First-principles data

Formula, Case, Method, Remark, Shortest Mg–C bond length [Å], d_max(Mg–C) [Å], d_min(Mg_ads–O_surf) [Å], Maximum Mg–O bond distance to the substrate [Å], Height relative to the topmost heavy atom of the surface before adsorption [Å]
hydroxylated α-Al2O3(0001) (15.3 bridging OH/nm²), "Mg atom (bonded to 5 C, and to 2 O of the surface) of intact adsorbed MgCp2, surface coverage 0.73 nm⁻²", r2SCAN+rVV10, "partly dissociated, with a bond stretched by over 18%", 2.44, 2.54, 2.09, 2.13, 1.8